Relaxed structures from a DFT study of an In vacancy near the interface of Al2O3 on As-terminated In0.5Ga0.5As(001)

They can include metastable forms and reference structures, such as a clean host or a free molecule. Learned potentials proposed many of the starting structures, and made any amorphous part.

A periodic cell (Al116As112Ga48H8In47O162, net moment 1 μB), relaxed in HSE06:
493
Lattice="11.849 11.7451 0 -11.849 11.7451 0 -0.5169 -0.4714 31.2563" pbc="T T T"
As -10.905 12.508 0.229
As 0.936 12.464 0.238
As 7.929 13.791 0.247
As 4.141 16.471 0.194
As 4.035 4.679 0.254
As -3.733 7.746 0.276
As -3.926 13.814 0.253
As -3.751 19.447 0.277
As -1.239 4.806 0.404
As -1.185 16.59 0.407
H 5.257 17.486 0.385
H 5.089 5.756 0.478
As 0.619 6.462 0.526
As 0.669 18.272 0.507
As 3.434 9.312 0.633
As -8.402 9.377 0.64
As 9.579 9.653 0.637
As -2.228 9.663 0.712
In -6.067 8.736 1.532
In -0.012 2.774 1.596
In 5.747 8.68 1.576
Ga 2.645 11.43 1.627
Ga -9.186 11.509 1.614
In -0.033 14.5 1.558
Ga 8.503 11.708 1.723
Ga -3.323 11.757 1.746
In -6.17 14.716 1.681
In 5.7 14.67 1.66
Ga -2.874 5.946 1.864
Ga 2.631 17.481 1.896
Ga -2.847 17.664 1.873
In -0.157 20.384 1.903
Ga 2.473 5.638 2.04
In -0.184 8.507 2.006
As 4.12 13.036 3.017
As 10.09 13.1 3.043
As -4.496 4.419 3.068
As -7.791 13.109 3.056
As -1.755 13.14 3.105
As -4.477 16.148 3.118
As 4.117 7.148 3.2
As 7.232 10.145 3.203
As -4.636 10.212 3.184
As 4.19 18.96 3.172
As 1.377 10.092 3.33
As 1.437 15.86 3.283
As 1.401 21.922 3.322
As 1.121 4.168 3.53
As -1.699 19.026 3.513
As -1.746 7.17 3.622
Ga -3.021 2.937 4.474
In -6.211 11.708 4.634
In 5.682 11.669 4.65
Ga -3.154 14.573 4.581
Ga 2.738 2.789 4.701
In 5.695 5.711 4.69
Ga 2.693 8.524 4.73
Ga -3.224 8.769 4.705
In -0.269 11.612 4.666
In 11.566 11.656 4.677
Ga 2.864 14.464 4.678
In 5.724 17.479 4.671
Ga 2.808 20.399 4.678
Ga 8.643 8.734 4.76
In -0.113 17.381 4.758
In -0.988 5.176 5.286
As 7.419 13.182 6.012
As 1.199 6.961 6.063
As -4.565 7.258 6.128
As 4.105 10.122 6.118
As -7.722 10.182 6.139
As 1.432 13.027 6.113
As -4.522 13.103 6.081
As 4.202 15.953 6.15
As 4.153 4.201 6.169
As -1.811 10.166 6.187
As 10.06 10.164 6.183
As -1.807 15.978 6.151
As 1.47 18.916 6.157
As -4.569 18.957 6.16
As -10.469 13.043 6.274
As -0.091 2.881 7.492
Ga 2.711 5.71 7.53
Ga -2.97 5.863 7.459
Ga 8.744 11.723 7.528
In -6.12 8.718 7.633
In -0.123 8.651 7.564
In 5.727 8.721 7.622
Ga 2.798 11.595 7.618
Ga -3.158 11.651 7.596
In -6.078 14.524 7.631
In -0.153 14.518 7.578
In 5.843 14.54 7.609
Ga 2.821 17.439 7.597
Ga -3.163 17.492 7.599
In -0.163 20.387 7.596
Ga -9.056 11.555 7.707
As -1.572 1.443 8.947
As 1.389 4.134 9.038
As -4.365 4.343 8.954
As 4.108 7.165 9.02
As 7.388 10.23 9.037
As -1.756 7.28 9.097
As -10.412 10.065 9.118
As 1.43 10.134 9.075
As -4.495 10.173 9.083
As -7.655 13.039 9.118
As -1.768 13.084 9.056
As 4.202 13.081 9.063
As -4.514 16.03 9.091
As 1.426 16.004 9.053
As 4.173 18.916 9.055
As -1.786 18.951 9.073
Ga -3.032 2.891 10.444
In -6.042 5.726 10.492
In -0.225 5.691 10.49
In 5.698 5.749 10.534
Ga 2.79 8.626 10.515
Ga 8.713 8.729 10.525
In -11.963 11.622 10.519
In -0.171 11.616 10.523
Ga -3.11 14.562 10.518
Ga 2.822 14.558 10.514
In -0.203 17.444 10.522
Ga -3.129 8.734 10.583
In -6.053 11.594 10.614
In 5.789 11.626 10.563
Ga -9.036 14.489 10.565
Ga 2.814 20.325 10.567
As 7.446 13.168 11.928
As 4.138 4.253 12.036
As 1.39 7.136 11.954
As -4.519 7.223 11.997
As -7.639 10.046 11.998
As 4.212 10.068 11.957
As 10.107 10.2 11.994
As -10.439 13.106 12.026
As -4.459 13.144 12.023
As 1.412 13.132 11.964
As -1.753 15.963 12.034
As 4.195 16.009 12.003
As 1.386 18.887 12.002
As -4.539 18.983 11.967
As -1.732 4.229 12.05
As -1.74 10.194 12.052
Ga -9.021 11.573 13.332
Ga 2.822 11.6 13.286
Ga -3.171 5.719 13.41
Ga -3.184 17.468 13.381
Ga 2.69 5.673 13.482
In -0.158 8.639 13.461
Ga -3.061 11.739 13.503
Ga 8.789 11.746 13.456
In -6.041 14.587 13.534
In 5.849 14.583 13.487
Ga 2.721 17.405 13.474
In -0.165 20.413 13.462
In -0.145 2.797 13.607
In -6.071 8.632 13.588
In 5.771 8.656 13.559
In -0.142 14.538 13.576
As -10.411 10.235 14.817
As 1.448 10.24 14.781
As -7.68 13.002 14.799
As 4.188 13.01 14.758
As -1.858 18.906 14.833
As 4.034 7.14 14.909
As -1.844 7.152 14.859
As -4.423 10.266 14.889
As 7.428 10.281 14.859
As 4.035 18.87 14.93
As -4.52 4.409 15.037
As -4.527 16.171 15.034
As -1.7 1.345 15.137
As 1.408 4.251 15.141
As -1.69 13.105 15.143
As 1.415 15.985 15.119
Ga -3.039 8.783 16.304
Ga 8.8 8.787 16.285
Ga -8.985 8.857 16.282
Ga 2.87 8.875 16.261
In 5.652 11.555 16.347
In -6.198 11.546 16.37
Ga -9.045 14.277 16.421
Ga 2.818 14.271 16.398
In -0.308 17.541 16.447
Ga -3.131 2.939 16.465
In 5.529 5.736 16.549
In -0.306 5.796 16.481
Ga -3.13 14.698 16.463
In -11.916 11.515 16.601
In -0.055 11.513 16.581
In 5.536 17.465 16.56
As -5.252 7.974 17.505
As 0.764 7.996 17.48
As 6.596 7.987 17.495
As 0.748 19.73 17.483
H -3.399 12.097 17.734
H 8.445 12.084 17.736
As 4.705 9.609 17.838
As -9.712 12.32 17.779
As 2.149 12.316 17.762
As -4.515 13.126 17.757
As 7.333 13.117 17.759
As -7.264 15.285 17.755
As 4.586 15.27 17.756
As -1.179 9.48 17.902
As -7.145 9.593 17.856
As -1.195 21.216 17.899
As -1.847 4.521 18.247
As -1.845 16.275 18.237
H 1.091 7.707 18.93
H 1.052 19.418 18.933
Al 3.02 3.96 19.443
Al 3.019 15.702 19.438
O -2.24 11.513 19.74
O 9.612 11.514 19.743
O 1.418 4.669 19.758
O -4.961 5.908 19.83
O 1.418 16.413 19.752
O -4.962 17.658 19.823
Al -0.157 3.755 19.868
Al -4.927 7.851 19.905
Al 6.922 7.854 19.898
O -0.001 13.712 19.95
Al -0.157 15.499 19.859
O 0 1.968 19.963
Al -3.206 5.722 19.979
Al -3.207 17.469 19.975
Al -10.277 12.801 20.074
Al 1.572 12.799 20.059
O -4.901 9.623 20.19
O 6.948 9.626 20.187
Al -4.382 13.496 20.187
Al 7.469 13.495 20.19
O -7.323 12.1 20.319
O 4.53 12.1 20.316
O -3.068 7.496 20.4
O -3.069 19.242 20.398
Al -1.443 1.06 20.504
O -2.714 2.344 20.525
Al -3.511 10.681 20.512
Al 8.34 10.68 20.513
Al -1.443 12.805 20.498
O -2.715 14.089 20.52
O 3.83 5.172 20.564
Al -6.215 10.827 20.624
Al 5.638 10.83 20.628
O -9.092 14.245 20.643
O 2.755 14.241 20.634
O 3.83 16.915 20.561
O -5.751 14.538 20.714
O 6.1 14.538 20.713
Al -7.347 13.708 20.772
Al 4.502 13.71 20.763
Al -6.367 5.756 20.876
Al 5.483 5.758 20.873
O -4.719 11.919 20.941
O 7.134 11.918 20.947
Al 2.14 5.846 21.047
Al 2.14 17.588 21.044
O -6.391 7.521 21.086
O 5.457 7.524 21.081
O -10.723 11.627 21.274
O 1.125 11.625 21.262
O 2.64 7.527 21.407
O 2.641 19.269 21.406
O -0.694 3.87 21.594
O -3.099 4.967 21.607
O 0.4 6.391 21.602
O -0.695 15.614 21.586
O -3.101 16.712 21.603
O 0.4 18.134 21.599
Al -2.011 8.257 21.666
Al -2.011 20 21.665
O -0.31 8.891 21.845
O -0.31 20.634 21.845
O -2.714 9.887 21.877
O 9.136 9.885 21.878
Al -2.508 3.33 22.019
Al -7.701 8.324 22.01
Al 4.149 8.325 22.009
O -7.107 10.042 22.018
O 4.742 10.042 22.017
Al -2.509 15.075 22.014
O -1.348 0.753 22.283
O -1.348 12.499 22.277
O -5.602 5.131 22.403
Al 1.086 7.859 22.383
Al -11.208 10.405 22.364
Al 0.642 10.408 22.359
O -5.603 16.878 22.399
Al 1.086 19.602 22.382
O 1.998 4.77 22.505
O -7.433 14.406 22.503
O 4.414 14.404 22.497
Al -5.666 15.078 22.463
Al 6.182 15.076 22.462
O 1.996 16.51 22.499
Al 0.198 4.991 22.633
Al 0.196 16.733 22.628
O -4.049 14.305 22.65
O 7.799 14.304 22.651
Al 2.719 14.949 22.749
Al 2.721 3.208 22.75
Al -3.921 5.897 22.924
Al -3.925 17.641 22.924
O -2.581 7.176 22.989
O -9.921 9.404 23.025
O 1.926 9.406 23.026
O -2.582 18.919 22.987
Al -2.119 10.859 23.224
Al 9.73 10.857 23.226
Al -0.428 1.856 23.33
O 1.247 2.434 23.305
Al -0.431 13.598 23.33
O 1.245 14.175 23.304
Al -7.054 10.982 23.583
Al 4.793 10.981 23.583
O -1.739 3.009 23.674
O -7.744 7.728 23.715
O 4.105 7.728 23.714
O -1.74 14.756 23.67
O -0.444 10.737 23.816
O -5.955 12.498 23.752
O 5.893 12.497 23.751
O -0.444 22.478 23.819
O -3.377 11.779 24.022
O 8.468 11.773 24.02
Al -4.379 13.238 24.023
Al 7.471 13.234 24.02
O 1.242 7.302 24.081
O -8.307 12.262 24.12
O 3.541 12.261 24.119
O 1.24 19.047 24.079
O -4.765 7.047 24.241
O -4.767 18.792 24.24
O -0.399 5.176 24.32
O -5.728 14.901 24.315
O 6.117 14.901 24.312
O -0.399 16.92 24.316
O -3.53 4.858 24.388
O -5.719 10.016 24.376
O 6.126 10.012 24.376
Al -7.21 13.689 24.44
Al 4.638 13.688 24.438
O -3.533 16.603 24.391
O -2.807 9.445 24.518
O 9.04 9.442 24.519
O 3.227 3.3 24.617
Al -3.049 7.723 24.627
Al -9.27 8.574 24.554
Al 2.578 8.574 24.555
O 3.225 15.043 24.613
Al -3.052 19.465 24.624
Al -6.463 7.182 24.786
Al 5.385 7.181 24.786
O -8.085 9.971 24.848
O 3.762 9.97 24.848
Al -1.885 4.293 24.903
Al -1.886 16.039 24.899
O -0.017 1.398 25
Al -4.139 10.456 24.962
Al 7.705 10.452 24.96
O -0.024 13.143 25.002
Al -5.172 4.638 25.101
Al -5.173 16.381 25.111
Al 1.533 2.388 25.207
Al 1.529 14.131 25.207
O 5.105 5.477 25.263
Al 0.821 6.099 25.318
O 5.105 17.223 25.261
Al 0.818 17.844 25.314
Al -11.977 11.464 25.397
Al -0.131 11.462 25.398
Al -8.825 11.449 25.671
Al 3.021 11.448 25.671
Al 3.594 4.612 25.816
O -3.96 13.412 25.819
O 7.893 13.414 25.812
Al 3.592 16.357 25.807
O 2.473 5.901 25.944
O -10.494 10.743 25.938
O 1.353 10.742 25.937
O 2.47 17.644 25.938
O -2.276 6.991 25.962
Al -6.53 9.844 25.992
Al 5.314 9.841 25.993
O -2.278 18.731 25.957
O 0.99 3.678 26.239
O 0.985 15.42 26.239
O -6.527 8.087 26.316
O 5.318 8.083 26.318
O 2.226 8.437 26.311
O -9.386 13.046 26.279
O 2.461 13.045 26.279
O -6.911 13.723 26.263
O 4.938 13.722 26.26
O 2.224 20.181 26.309
O -1.993 15.197 26.447
O -1.99 3.453 26.451
O -1.522 11.795 26.49
O 10.329 11.797 26.485
Al -2.331 1.669 26.609
O -4.737 10.243 26.597
O 7.106 10.24 26.595
Al -2.332 13.412 26.609
O 6.813 15.848 26.749
Al -5.301 14.082 26.771
Al 6.551 14.086 26.762
O -5.048 15.846 26.761
O 0.299 6.714 26.9
O -7.429 11.109 26.872
O 4.413 11.106 26.875
O 0.297 18.457 26.898
Al -1.261 19.291 27.245
Al -1.258 7.548 27.25
O -0.705 9.25 27.272
Al 1.135 9.553 27.339
O -0.707 20.993 27.269
Al 1.134 21.298 27.339
O 3.503 15.599 27.449
O 3.508 3.857 27.459
Al 2.141 6.985 27.473
Al -8.355 13.782 27.537
Al 3.494 13.78 27.535
Al 2.142 18.729 27.468
Al 1.102 3.655 27.975
Al -1.22 10.825 27.996
Al 10.627 10.824 27.988
Al 1.103 15.397 27.975
Al -6.649 7.616 28.051
Al 5.197 7.608 28.054
O 3.826 18.27 28.245
Al -2.164 3.706 28.314
Al -5.098 4.851 28.348
O 3.822 6.521 28.263
Al -4.155 10.017 28.262
Al 7.687 10.01 28.258
Al -2.165 15.453 28.304
O -2.481 1.931 28.375
O -5.267 6.584 28.435
O 6.577 6.571 28.433
O -3.444 8.466 28.395
O 8.388 8.455 28.394
O -11.385 11.122 28.379
O 0.469 11.124 28.38
O -2.486 13.68 28.373
O -4.962 13.784 28.44
O 6.894 13.766 28.424
Al -5.112 16.581 28.366
O 1.851 2.127 28.61
Al -7.099 11.218 28.636
Al 4.75 11.215 28.639
O 1.851 13.87 28.616
O -0.5 4.094 28.681
O 1.672 5.284 28.712
O 1.78 8.449 28.651
O -2.801 11.118 28.721
O 9.045 11.11 28.709
O -0.501 15.839 28.679
O 1.674 17.03 28.701
O 1.78 20.192 28.65
O -3.391 4.917 28.755
O -1.504 6.75 28.838
O -7.146 9.156 28.783
O 4.705 9.151 28.782
O -3.399 16.649 28.764
O -1.513 18.489 28.828
O -7.401 13.08 28.897
O 4.45 13.079 28.893
Al 3.595 4.885 28.993
O -5.303 11.176 29.002
O 6.544 11.168 29.003
Al 3.606 16.635 28.97
Al -3.409 6.86 29.107
Al -3.42 18.591 29.102
O -8.871 11.038 29.173
O 2.984 11.034 29.192
Al 7.988 12.543 29.2
Al -3.864 12.552 29.209
O -6.449 15.847 29.25
O 5.421 15.838 29.209
Al -10.293 12.202 29.345
Al -0.097 5.713 29.37
Al 1.558 12.197 29.355
Al -0.096 17.464 29.356
Al -8.791 9.28 29.58
Al 3.063 9.271 29.584
Al -6.198 14.098 29.711
Al 5.662 14.097 29.692
H -2.368 21.134 30.464
H -2.257 9.386 30.557

A periodic cell (Al116As112Ga48H8In47O162, charge -1), relaxed in HSE06:
493
Lattice="11.849 11.7451 0 -11.849 11.7451 0 -0.5169 -0.4714 31.2563" pbc="T T T"
As 4.143 4.712 0.208
As -10.904 12.477 0.241
As 0.914 12.477 0.217
As -3.898 13.794 0.243
As 7.948 13.815 0.246
As 4.159 16.475 0.211
As -3.716 7.706 0.305
As -3.711 19.504 0.279
As -1.204 4.799 0.41
H 5.232 5.758 0.397
As -1.156 16.636 0.409
H 5.269 17.499 0.392
As 0.657 6.466 0.52
As 0.697 18.317 0.524
As 3.458 9.339 0.63
As -8.394 9.373 0.654
As -2.221 9.644 0.699
As 9.619 9.712 0.666
In -0.045 2.738 1.602
In -6.06 8.719 1.56
In 5.788 8.726 1.558
Ga -9.17 11.506 1.641
Ga 2.631 11.453 1.605
In -0.034 14.518 1.551
In -6.106 14.704 1.682
In 5.723 14.675 1.689
Ga -3.302 11.729 1.761
Ga 8.547 11.763 1.794
Ga 2.614 5.689 1.935
Ga -2.844 5.882 1.901
Ga 2.639 17.488 1.911
Ga -2.817 17.71 1.876
In -0.124 20.436 1.946
In -0.177 8.51 1.991
As -7.696 13.071 3.031
As 4.089 13.05 3
As -4.478 4.387 3.143
As -1.741 13.137 3.102
As -4.43 16.166 3.104
As 4.193 7.185 3.178
As -4.575 10.146 3.211
As 7.243 10.18 3.211
As 10.083 13.161 3.17
As 4.184 18.964 3.196
As 1.431 4.074 3.338
As 1.388 10.097 3.309
As 1.424 15.873 3.287
As 1.405 21.989 3.386
As -1.688 19.068 3.527
As -1.696 7.138 3.625
In 5.612 11.647 4.63
In -6.156 11.661 4.638
Ga -3.133 14.578 4.587
In 5.763 5.743 4.679
Ga 2.784 8.591 4.697
In -0.259 11.6 4.663
Ga -8.968 14.446 4.748
Ga 2.84 14.469 4.683
Ga 8.684 14.593 4.678
In 5.704 17.469 4.692
Ga 2.811 20.429 4.701
In -0.206 0.052 4.828
Ga -3.187 8.697 4.782
Ga 8.678 8.803 4.786
In -0.112 17.41 4.769
In -0.154 5.429 4.961
As 4.243 4.229 6.145
As 4.105 10.131 6.141
As 1.415 13.022 6.123
As -4.496 13.098 6.08
As 7.255 13.082 6.068
As 1.452 7.106 6.184
As -4.57 7.196 6.178
As -7.702 10.19 6.152
As -1.794 10.154 6.198
As 10.048 10.254 6.22
As -1.803 15.995 6.156
As 4.156 15.961 6.163
As -4.534 18.996 6.16
As 1.448 18.956 6.174
As 1.412 1.534 6.363
As -1.791 3.958 6.433
Ga 2.801 5.619 7.633
Ga -3.178 5.67 7.591
In -0.183 8.601 7.604
In -6.127 8.703 7.64
In 5.721 8.704 7.635
Ga -3.158 11.637 7.606
Ga 2.747 11.567 7.638
Ga -9.066 11.66 7.629
Ga 8.666 11.739 7.628
In -6.053 14.519 7.639
In -0.168 14.521 7.587
In 5.741 14.516 7.645
Ga -3.154 17.517 7.613
Ga 2.783 17.463 7.609
In -0.177 20.458 7.608
As -1.745 1.617 8.803
As 1.366 3.988 8.807
As -4.588 4.302 9.115
As -1.799 7.141 9.068
As 4.143 7.161 9.054
As -4.49 10.149 9.086
As 1.394 10.086 9.095
As -10.441 10.185 9.088
As 7.33 10.2 9.074
As -7.633 13.048 9.119
As 4.125 13.046 9.101
As -1.77 13.074 9.065
As -4.496 16.039 9.096
As 1.398 16.012 9.068
As -1.787 18.987 9.08
As 4.11 18.958 9.069
In -0.228 0.062 10.363
In -0.174 5.518 10.36
Ga -3.14 2.806 10.455
Ga 2.788 2.832 10.463
Ga 2.766 8.577 10.535
Ga -3.131 8.661 10.546
Ga 8.702 8.749 10.547
In -0.193 11.588 10.536
Ga 2.763 14.546 10.538
Ga -3.109 14.564 10.525
In -0.224 17.468 10.531
Ga 2.746 20.407 10.54
In 5.723 5.746 10.563
In -6.053 11.592 10.6
In 5.737 11.601 10.591
In 5.658 17.501 10.575
As 1.392 1.405 11.942
As 1.343 7.057 11.911
As 10.108 10.276 11.942
As -1.773 4.195 11.994
As 4.141 4.247 12.028
As -4.555 7.214 12.001
As 4.166 10.037 11.981
As -7.662 10.066 11.989
As -1.765 10.141 12.035
As -4.459 13.135 12.022
As 1.37 13.11 11.989
As 7.356 13.145 11.987
As -1.759 15.968 12.045
As 1.359 18.928 11.997
As -4.531 18.989 11.993
As 4.1 15.999 12.062
Ga -9.068 11.612 13.279
Ga 2.786 11.578 13.304
Ga -3.182 5.692 13.373
In -0.172 8.585 13.431
Ga -3.187 17.471 13.397
In -0.197 20.47 13.429
Ga 2.679 5.655 13.461
Ga -3.073 11.709 13.486
Ga 8.76 11.739 13.453
In -6.051 14.581 13.523
In 5.788 14.583 13.52
Ga 2.657 17.428 13.496
In -0.168 2.793 13.552
In -6.099 8.642 13.576
In 5.75 8.642 13.572
In -0.166 14.535 13.592
As -1.873 7.128 14.845
As 1.414 10.198 14.782
As -10.425 10.262 14.799
As -7.707 13.006 14.78
As 4.141 12.995 14.782
As -1.862 18.932 14.827
As 4.01 7.12 14.915
As -4.444 10.26 14.887
As 7.409 10.272 14.867
As 4.009 18.879 14.933
As -4.54 4.408 15.031
As -4.534 16.16 15.038
As -1.713 1.348 15.119
As 1.384 4.232 15.119
As -1.707 13.078 15.14
As 1.378 15.99 15.143
Ga -3.061 8.764 16.291
Ga 8.784 8.788 16.289
Ga -9.006 8.877 16.272
Ga 2.85 8.853 16.268
Ga -3.149 2.928 16.444
In -6.227 11.545 16.353
In 5.63 11.543 16.35
Ga -9.067 14.275 16.408
Ga 2.783 14.265 16.414
In 5.518 5.722 16.55
In -0.322 5.778 16.458
Ga -3.144 14.678 16.453
In -0.331 17.559 16.452
In -11.935 11.526 16.589
In -0.078 11.486 16.581
In 5.517 17.465 16.551
As -5.274 7.973 17.505
As 0.738 7.974 17.482
As 6.578 7.977 17.499
As 0.733 19.748 17.482
H -3.423 12.078 17.726
H 8.432 12.074 17.727
As 4.688 9.597 17.848
As -9.727 12.321 17.779
As 2.125 12.301 17.769
As -4.531 13.114 17.751
As 7.322 13.109 17.753
As -7.28 15.267 17.757
As 4.572 15.262 17.756
As -1.206 9.456 17.9
As -7.161 9.6 17.857
As -1.212 21.229 17.899
As -1.857 4.515 18.244
As -1.854 16.273 18.237
H 1.053 7.671 18.933
H 1.05 19.445 18.932
Al 3.012 3.959 19.441
Al 3.014 15.705 19.439
O -2.242 11.516 19.74
O 9.603 11.518 19.745
O 1.412 4.669 19.759
O -4.964 5.907 19.829
O 1.415 16.417 19.755
O -4.965 17.655 19.827
Al -0.165 3.756 19.864
Al -4.93 7.85 19.901
Al 6.917 7.852 19.897
Al -0.162 15.505 19.857
O -0.005 1.969 19.968
Al -3.208 5.719 19.975
O -0.004 13.716 19.956
Al -3.209 17.467 19.972
Al -10.282 12.802 20.074
Al 1.566 12.798 20.063
O -4.903 9.622 20.188
O 6.944 9.623 20.187
Al -4.381 13.493 20.176
Al 7.467 13.491 20.179
O -7.327 12.104 20.321
O 4.523 12.103 20.316
O -3.072 7.493 20.401
O -3.072 19.241 20.399
Al -1.448 1.061 20.504
O -2.719 2.342 20.527
Al -3.514 10.68 20.509
Al 8.333 10.679 20.513
Al -1.446 12.807 20.497
O -2.717 14.089 20.519
O 3.827 5.171 20.563
Al -6.22 10.827 20.615
Al 5.629 10.828 20.618
O 2.75 14.244 20.642
O 3.828 16.916 20.562
O -9.099 14.249 20.658
O -5.744 14.541 20.71
O 6.104 14.538 20.711
Al -7.344 13.717 20.758
Al 4.502 13.716 20.754
Al -6.367 5.755 20.876
Al 5.48 5.756 20.874
O -4.722 11.918 20.937
O 7.126 11.917 20.943
Al 2.137 5.845 21.046
Al 2.14 17.59 21.045
O -6.391 7.52 21.089
O 5.455 7.521 21.084
O -10.723 11.629 21.278
O 1.122 11.628 21.27
O 2.638 7.526 21.408
O 2.642 19.271 21.409
O -0.698 3.871 21.593
O -3.101 4.966 21.606
O 0.398 6.39 21.604
O -0.696 15.618 21.586
O -3.101 16.712 21.602
O 0.401 18.137 21.602
Al -2.013 8.256 21.663
Al -2.012 20.002 21.662
O -0.311 8.89 21.847
O -0.309 20.636 21.847
O -2.714 9.887 21.874
O 9.135 9.886 21.877
Al -2.51 3.33 22.019
Al -7.699 8.325 22.011
Al 4.147 8.325 22.008
O -7.106 10.042 22.016
O 4.739 10.043 22.015
Al -2.508 15.076 22.012
O -1.349 0.75 22.283
O -1.35 12.499 22.278
O -5.603 5.13 22.404
Al 1.084 7.858 22.384
Al -11.207 10.406 22.366
Al 0.641 10.406 22.361
O -5.602 16.878 22.401
Al 1.088 19.604 22.384
O 1.997 4.768 22.502
O -7.427 14.406 22.497
O 4.417 14.405 22.494
Al -5.662 15.076 22.459
Al 6.183 15.074 22.461
O 1.997 16.51 22.5
Al 0.198 4.988 22.631
Al 0.198 16.734 22.628
Al 2.721 3.2 22.727
O -4.045 14.305 22.652
O 7.801 14.306 22.657
Al 2.72 14.945 22.737
Al -3.922 5.897 22.923
Al -3.921 17.643 22.919
O -2.581 7.176 22.988
O -9.921 9.406 23.028
O 1.926 9.405 23.026
O -2.579 18.92 22.986
Al -2.118 10.861 23.219
Al 9.732 10.86 23.223
Al -0.426 1.854 23.329
O 1.248 2.433 23.299
Al -0.428 13.597 23.329
O 1.247 14.174 23.302
Al -7.05 10.983 23.581
Al 4.796 10.983 23.58
O -1.737 3.007 23.674
O -7.742 7.729 23.717
O 4.106 7.728 23.713
O -1.735 14.756 23.668
O -0.444 10.737 23.816
O -5.952 12.498 23.751
O 5.895 12.498 23.755
O -0.444 22.478 23.821
O -3.377 11.775 24.021
O 8.47 11.773 24.021
Al -4.375 13.236 24.02
Al 7.473 13.234 24.023
O 1.242 7.302 24.081
O -8.304 12.262 24.118
O 3.543 12.262 24.118
O 1.245 19.049 24.081
O -4.764 7.045 24.243
O -4.763 18.79 24.24
O -0.398 5.175 24.319
O -5.725 14.902 24.312
O 6.117 14.903 24.313
O -0.395 16.921 24.316
O -3.528 4.858 24.388
O -5.717 10.016 24.377
O 6.129 10.012 24.373
Al -7.208 13.691 24.435
Al 4.639 13.69 24.438
O -3.526 16.605 24.385
O -2.805 9.442 24.517
O 9.042 9.441 24.518
O 3.229 3.297 24.608
Al -3.048 7.721 24.626
Al -9.268 8.576 24.557
Al 2.58 8.574 24.554
O 3.226 15.043 24.611
Al -3.046 19.464 24.625
Al -6.462 7.182 24.79
Al 5.387 7.181 24.784
O -8.081 9.972 24.848
O 3.765 9.971 24.846
Al -1.883 4.291 24.901
Al -1.881 16.04 24.896
O -0.01 1.397 24.998
Al -4.136 10.453 24.962
Al 7.709 10.45 24.959
O -0.02 13.144 25.001
Al -5.171 4.639 25.101
Al -5.168 16.385 25.1
Al 1.54 2.389 25.201
Al 1.534 14.133 25.205
O 5.108 5.476 25.259
Al 0.824 6.095 25.316
O 5.106 17.222 25.263
Al 0.823 17.845 25.315
Al -11.972 11.464 25.398
Al -0.126 11.463 25.396
Al 3.025 11.449 25.669
Al -8.821 11.45 25.671
Al 3.596 4.609 25.806
O -3.951 13.415 25.812
O 7.896 13.416 25.813
Al 3.594 16.355 25.809
O 2.478 5.9 25.937
O -10.488 10.743 25.936
O 1.358 10.74 25.931
O 2.475 17.645 25.94
O -2.276 6.991 25.962
Al -6.528 9.844 25.993
Al 5.318 9.842 25.991
O -2.27 18.732 25.959
O 0.995 3.678 26.235
O 0.991 15.421 26.239
O -6.524 8.087 26.32
O 5.326 8.085 26.314
O 2.23 8.435 26.309
O -9.381 13.048 26.278
O 2.465 13.046 26.279
O -6.905 13.726 26.259
O 4.941 13.727 26.262
O 2.231 20.183 26.312
O -1.985 15.199 26.443
O -1.986 3.454 26.451
O -1.518 11.793 26.485
O 10.333 11.8 26.485
Al -2.329 1.67 26.612
O -4.733 10.237 26.597
O 7.11 10.241 26.593
Al -2.324 13.413 26.605
O -5.028 15.85 26.749
Al -5.293 14.088 26.762
Al 6.554 14.088 26.764
O 6.818 15.85 26.75
O 0.303 6.711 26.897
O -7.427 11.109 26.875
O 4.42 11.11 26.871
O 0.304 18.462 26.896
Al -1.254 7.543 27.249
Al -1.253 19.293 27.248
O -0.702 9.246 27.27
Al 1.14 9.551 27.336
O -0.699 20.996 27.268
Al 1.142 21.301 27.341
O 3.509 3.855 27.45
Al 2.148 6.982 27.47
Al -8.348 13.781 27.536
Al 3.498 13.781 27.537
O 3.505 15.6 27.453
Al 2.144 18.73 27.473
Al 1.113 3.657 27.972
Al 5.208 7.613 28.05
Al -1.216 10.822 27.992
Al 10.633 10.826 27.989
Al 1.111 15.402 27.976
Al -6.647 7.615 28.057
O 3.835 6.522 28.247
O 3.829 18.269 28.25
Al -2.155 3.708 28.314
Al -4.153 10.012 28.264
Al 7.696 10.014 28.256
Al -2.154 15.454 28.299
Al -5.089 16.594 28.35
O -2.474 1.935 28.376
Al -5.093 4.85 28.35
O -5.265 6.582 28.442
O 6.591 6.583 28.436
O -3.447 8.46 28.409
O 8.411 8.463 28.385
O -11.378 11.127 28.377
O 0.474 11.121 28.37
O -2.472 13.68 28.369
O -4.948 13.77 28.425
O 6.899 13.767 28.426
O 1.858 2.128 28.613
O 1.786 8.447 28.648
Al -7.095 11.217 28.64
Al 4.756 11.218 28.637
O 1.857 13.871 28.614
O -0.489 4.097 28.678
O 1.683 5.29 28.702
O -2.796 11.113 28.714
O 9.051 11.117 28.707
O -0.493 15.84 28.68
O 1.678 17.03 28.711
O 1.786 20.197 28.654
O -3.385 4.914 28.759
O -1.498 6.748 28.837
O -7.145 9.155 28.789
O 4.709 9.155 28.774
O -3.382 16.656 28.76
O -1.499 18.494 28.835
O -7.39 13.081 28.894
O 4.458 13.081 28.895
Al 3.617 4.887 28.975
O -5.299 11.17 29.002
O 6.55 11.168 29.003
Al 3.611 16.635 28.978
Al -3.404 6.854 29.122
Al -3.399 18.607 29.112
O -8.866 11.041 29.182
O 2.986 11.037 29.18
Al -3.852 12.548 29.202
Al 7.993 12.547 29.208
O -6.421 15.84 29.211
O 5.425 15.837 29.209
Al 1.558 12.198 29.348
Al -0.085 5.717 29.366
Al -10.292 12.203 29.355
Al -0.096 17.458 29.384
Al -8.789 9.282 29.593
Al 3.067 9.276 29.58
Al -6.178 14.097 29.699
Al 5.671 14.098 29.699
H -2.26 9.353 30.538
H -2.332 21.209 30.495
